Computed values

Calculations on CH3CH2CHC* → CH3CHCHC* + H* on the Si-terminated (10-11) surface of hexagonal MoSi2 with rev-vdW-DF2 (remark: this method missed its lab check) yield an activation energy from the adsorbed reactant of 1.28 eV.
Calculations on the reaction CHCCHCHCCH* → CHCCHCHCC* + H* on Rh(100) with optB88-vdW//rev-vdW-DF2 (remark: the same calculation in rev-vdW-DF2 missed its lab check) yield an activation energy from the adsorbed reactant of 0.83 eV and an apparent activation energy relative to the gas-phase reactant of -5.47 eV.
Calculations on the surface step AlH(CH3)2(ads) → AlH(CH3)(ads) + CH3(ads) on Al/Ni-terminated NiAl(110) with a preadsorbed Cl coverage of 7.5 nm⁻² (0.94 nm² cell) with rev-vdW-DF2 (remark: this method missed its lab check on clean surfaces' barriers; the layer rearranges into a higher form than its reference, and a lower one may exist) yield an activation energy from the adsorbed reactant of 0.36 eV.
Calculations on the reaction Co(iPr-dad)2* → Co(CH3CH(CH3)NCHCNCH(CH3)CH3)(iPr-dad)* + H* on Co/Si-terminated CoSi2(110) (iPr-dad: 1,4-diisopropyl-1,4-diazabutadiene) with optB88-vdW//rev-vdW-DF2 (remark: the same calculation in rev-vdW-DF2 missed its lab check) yield an activation energy from the adsorbed reactant of 0.79 eV and an apparent activation energy relative to the gas-phase reactant of -1.08 eV.
Calculations on the reaction Mo(PhEt)2* → Mo(PhEt)* + PhEt* on Mo(110) precovered with 4.6 O per nm² (1.75 nm² cell, PhEt: ethylbenzene) with r²SCAN+rVV10//rev-vdW-DF2 (remark: the same calculation in rev-vdW-DF2 missed its lab check on clean surfaces' barriers; the path may rise further; only an estimate, as no saddle converged) yield an activation energy from the adsorbed reactant of 0.88 eV.
Calculations on the reaction Si2Cl6* → 2 SiCl3* on Co/Si-terminated CoSi(100) precovered with 13.7 Si per nm² (1.17 nm² cell) with RPBE//rev-vdW-DF2 (remark: the barrier may be too low, as DFT didn't follow the whole path; DFT didn't follow the whole path; the reactant is unbound in this method, so this means little) yield an activation energy from the adsorbed reactant of 0.71 eV.
Calculations on the decomposition of HI* to H* and I* on the (10-12) surface of TaSi2, Si-terminated and precovered with 7.9 Si per nm² (1.53 nm² cell) with RPBE//rev-vdW-DF2 (remark: the reactant is unbound in this method, so this means little) yield an activation energy from the adsorbed reactant of 0.12 eV.
With rev-vdW-DF2, we obtain for CH3OH* dissociating to CH2OH* + H* on Ru(10-15) at 2.4 Me-amd/nm² (1.69 nm² cell, Me-amd: N,N'-dimethylacetamidinate) (remark: this method missed its lab check on clean surfaces' barriers) an activation energy from the adsorbed reactant of 0.61 eV and an activation energy of the reverse reaction from the separately adsorbed products of 0.82 eV.
With r²SCAN+rVV10//rev-vdW-DF2, we obtain for the reaction Cu(hfac)(cod)* → Cu(CF3C(O)CC(CF3)O)(cod)* + H* on Al-terminated θ-CuAl2(001) precovered with 1.6 hfac per nm² (1.83 nm² cell, cod: 1,5-cyclooctadiene, hfac: hexafluoroacetylacetonate) (remark: the same calculation in rev-vdW-DF2 missed its lab check on clean surfaces' barriers; the surface itself rearranges; the layer rearranges into a higher form than its reference, and a lower one may exist; an adsorbed state may be short-lived; it may split as it lands) an activation energy from the adsorbed reactant of 2.22 eV.
With optB88-vdW//rev-vdW-DF2, we obtain for CH3CHCH* → CH3CCH* + H* on Al/Ru-terminated RuAl(110) (remark: the same calculation in rev-vdW-DF2 missed its lab check; the saddle is mainly another motion than the bond's breaking) an activation energy from the adsorbed reactant of 0.47 eV.
Calculations on the reaction Ir(EtCp)(chd)* → Ir(cyclo[C(CHCH3)CHCHCHCH])(chd)* + H* on Ir(111) precovered with 5.6 CO per nm² (1.61 nm² cell, chd: 1,3-cyclohexadiene) with RPBE//rev-vdW-DF2 (remark: the reactant is unbound in this method, so this means little) yield an activation energy from the adsorbed reactant of 1.13 eV.
With rev-vdW-DF2, we obtain for the reaction Ti(N(CH3)2)2Cl2* → Ti(CH3NCH2)(N(CH3)2)Cl2* + H* on Al-terminated Al3Ti(110) precovered with 2.9 CH3CH(CH2)CH3 per nm² (1.4 nm² cell) (remark: this method missed its lab check on clean surfaces' barriers; the layer rearranges into a higher form than its reference, and a lower one may exist; the search may have missed a lower arrangement of the layer) an activation energy from the adsorbed reactant of 1.56 eV, an apparent activation energy relative to the gas-phase reactant of 0.46 eV and a ΔEa,app (covered − clean), with gas-phase reference states of 1.03 eV.